{"formula": "α-GaN", "case": "pair made of a Ca substitutional on Ga and a S substitutional on N (Ca_Ga–S_N), charge +1, spin 1/2, about Cs symmetry, nucleus: Ga with 4 N at 1.93 to 1.95 Å, 3.34 Å from the atom with the most spin", "xc": "DFT-HSE06", "C_Q(⁶⁹Ga) [MHz]": -4.09, "electric field gradient asymmetry parameter": 0.46, "site spin magnetisation (Voronoi-cell integration) [electrons]": -0.002, "s-orbital spin population in the atom's PAW sphere [electrons]": -0.001, "p-projected spin magnetization within the atom's PAW sphere [electrons]": -0.001}